an O vacancy with added N near the interface of amorphous HfO2 on amorphous In2O3 (2.4 Å into the amorphous In2O3 from interface 1) was studied in HSE06 (remark: one site in one model; a lower structure may be missing; includes a wider rearrangement of the stack; not checked against measurements), where its Eb(N) at EF = EV of a-In2O3 (vs. free N atom, Eb > 0 means bound) equals 7.40 eV and its binding energy of N relative to a free N atom (positive if bound), Fermi level at midgap of amorphous In2O3 equals 4.34 eV.
A surface O atom (bonded to 2 Al, and to W of the adsorbate; 0.1 Å above the adsorbate-free surface's top heavy atom) beside reacted WF6 (split into F5W (on Al and O) and F (on Al)) on bare amorphous Al2O3 (coverage 0.90 per nm²) was studied in PBEsol ΔSCF on r²SCAN+rVV10 geometries (remark: its lab check passed, but had no case like this; one small patch, and a learned potential made the glass; other products may be lower), where its O 1s binding energy (referenced to the vacuum level of the adsorbate-free surface, calibrated to one measured line) equals 537.66 eV and its XPS chemical shift of O 1s from the substrate component equals 0.77 eV.
the surface reaction AlHCl* → AlH* + Cl* over θ-CuAl2(101) (Al/Cu termination) was studied in rev-vdW-DF2, where its Al-Cl separation at the saddle point for the dissociating bond equals 2.79 angstrom, its magnitude of the TS imaginary frequency with the slab atoms held fixed equals 60 cm^-1, its net atomic Bader charges summed over the adsorbate in the transition state equals -0.26 e and its ZPE difference between transition state and initial state equals -0.02 eV.
Within r²SCAN with half a core hole, an O atom (neighbours Zn at 1.87 Å (which has 4 O), Ga at 1.95 Å (5 O), Zn at 2.07 Å (4 O), In at 2.28 Å (5 O); 2.17 Å from the defect) at an O vacancy (charge +2; the missing O was bonded to 1 In, 1 Ga and 2 Zn; nearest metals Zn at 1.9 Å, Ga at 2.0 Å, In at 2.0 Å, Zn at 2.7 Å and Zn at 3.7 Å) in amorphous In-Ga-Zn-O (In:Ga:Zn = 2:1:1) (1 eV broadening, energies calibrated against the measured ZnO peak) (remark: such values missed their lab check; a learned potential made the glass; includes a lasting rearrangement of the glass) is found to have a photon energy at which the O K-edge absorption cross section first reaches 0.25 Mb of 531.71 eV, a centroid energy of the O K-edge absorption spectrum between 528 and 548 eV of 538.93 eV, an O K-edge XAS peak position (1st of 3 peaks) of 534.6 eV, an O K-edge absorption peak energy (2nd of 3 peaks) of 542.3 eV and an energy of the 3rd of 3 peaks in the O K-edge XAS spectrum of 544.7 eV.